Within PET-MAD-S 1.6 (machine-learned potential), tetragonal BaZr2As2 (space group I4/mmm) (remark: without LO-TO splitting) is found to have a highest phonon wavenumber at q = 0 (without LO–TO splitting) of 256 cm-1.
tetragonal ordered LiCl0.5I0.5 (space group I-42d) ((001)-plane biaxial strain: +3%) was studied in DFT-PBEsol (remark: without LO-TO splitting), where its highest phonon wavenumber at q = 0 (without LO–TO splitting) equals 375 cm-1.